| Compound | Space group | Case | Theory | Result |
|---|---|---|---|---|
| tetragonal Cu₂Ag | I4/mmm | (1 0 1)-oriented surface, film thickness 10.6 Å | DFT-HSE06 | WF 4.3 eV |
| monoclinic RbGeH₃ | P2₁/m | - | DFT-PBEsol | heat of formation -0.2 eV/atom |